Computed values

Compound; System; Theory; Remark; Combined contribution of all lanthanum atoms to the net spin magnetisation [electrons]; Combined contribution of all oxygen atoms to the net spin magnetisation [electrons]; Combined contribution of all zirconium atoms to the net spin magnetisation [electrons]
m-ZrO2; La–La complex (La_Zr–La_Zr), spin-1/2 center with charge -1 and roughly C1 symmetry; DD-PBE0 on HSE06 geometries; this charge is never the stable one; 0.01; 1.03; -0.03